Computed values

r²SCAN predicts that a SiZrO4/4H-SiC gate stack (remark: a learned potential made the glass) has a density of the dielectric of 3.390 g/cm^3 and an electronic contribution to the insulator's dielectric constant of 2.972.